First-principles data

When Au on Si's site near the interface of pseudomorphic Si0.75Ge0.25 on Si(001) (2.0 Å into the Si from interface 1, at a site bonded to 4 Si) is calculated with HSE06 hybrid DFT (remark: one site in one model; this method missed its lab check), the isotropic Au-197 hyperfine coupling of the atom with the most spin (charge state -2) is -27.0 MHz.